Task: estimate the r2SCAN+rVV10 result for a film of cubic TiPtGe (110) on cubic HfO2 (110).
Answer: work of separation per unit area 2.18 J m-2, closest atomic contact across the interface 1.77 Å and interface dipole 1.49 eV

Task: estimate the r2SCAN result for Ni4Zn2Si (P4/mmm, no. 123).
Answer: bulk elastic modulus 175 GPa

Task: estimate the r2SCAN+rVV10 result for a film of rhombohedral Al2O3 (01-12) on monoclinic MnPS3 (001).
Answer: work of separation per unit area 0.327 J m-2, closest atomic contact across the interface 2.97 Å and interface dipole 0.225 eV

Task: estimate the r2SCAN+rVV10 result for a film of face-centered cubic Au (111) on orthorhombic ZnSiN2 (120).
Answer: closest atomic contact across the interface 2.15 Å and interface dipole 0.130 eV

Task: estimate the HSE06+SOC result for In0.5625Ga0.4375As/In0.1875Al0.8125As0.6875Sb0.3125 on InP(001).
Answer: conduction-band edge of In0.1875Al0.8125As0.6875Sb0.3125 above that of In0.5625Ga0.4375As 0.957 eV, valence-band edge of In0.5625Ga0.4375As above that of In0.1875Al0.8125As0.6875Sb0.3125 0.0641 eV, calculated band gap Eg of In0.5625Ga0.4375As 0.601 eV and calculated band gap Eg of In0.1875Al0.8125As0.6875Sb0.3125 1.62 eV

Q: What does r2SCAN+rVV10 give for a film of cubic CuI (100) on 3R-CuCrO2 (1-102)?
A: The work of separation per unit area is 0.534 J m-2, the closest atomic contact across the interface is 1.98 Å and the interface dipole is 1.15 eV.

Task: estimate the r2SCAN+rVV10 result for MgB2Se6 in bilayer form (remark: this method failed a lab check: work of separation).
Answer: separation energy per unit area 0.261 J m-2

Q: What does r2SCAN+rVV10 with HSE06 band edges give for tetragonal TiAl3 (112)/hexagonal AlN (11-20) (remark: this method failed a lab check: a barrier's change between two metals on one substrate)?
A: The electron Schottky barrier is 2.32 eV and the hole Schottky barrier is 3.33 eV.

Task: estimate the r2SCAN+rVV10 with HSE06 band edges result for cubic SrCl2 (111)/trigonal MgCl2 (0001).
Answer: valence-band edge of SrCl2 above that of MgCl2 0.681 eV and conduction-band edge of SrCl2 above that of MgCl2 0.327 eV

Q: What does r2SCAN give for the Ti5Ge3/CdSe (0001) metal-semiconductor junction?
A: The energy per unit interface area is -0.146 J m-2.

Q: What does DD-RSH-CAM with spin-orbit coupling give for lutetium borate (LuBO3) (P31, no. 144)?
A: The calculated bandgap is 8.90 eV.

Task: estimate the r2SCAN+rVV10 result for a film of trigonal MgO2H2 (0001) on α-Li2O (111).
Answer: work of separation per unit area 0.799 J m-2, closest atomic contact across the interface 1.65 Å and interface dipole -0.668 eV

Q: What does r2SCAN+rVV10 give for a film of hexagonal VB2 (10-12) on cubic RuAl (100)?
A: The work of separation per unit area is 6.57 J m-2, the closest atomic contact across the interface is 2.16 Å and the ΔΦ (VB2 relative to RuAl) is -0.768 eV.

Q: What does r2SCAN+rVV10 with HSE06 band edges give for monoclinic MoTe2 (001)/trigonal MgI2 (0001) (remark: this method failed a lab check: a barrier's change between two metals on one substrate)?
A: The electron Schottky barrier is 2.14 eV and the hole Schottky barrier is 2.00 eV.

Task: estimate the r2SCAN+rVV10 with HSE06 band edges result for SiO2 (001) (P41212)/orthorhombic Si2CN4 (100), lattice match 2.
Answer: valence-band edge of SiO2 above that of Si2CN4 -1.70 eV and conduction-band edge of SiO2 above that of Si2CN4 0.0835 eV

Task: estimate the r2SCAN+rVV10 result for a film of rhombohedral Bi3Se4 (0001) on orthorhombic MoO3 (100) (remark: this method failed a lab check: work of separation).
Answer: work of separation per unit area 0.304 J m-2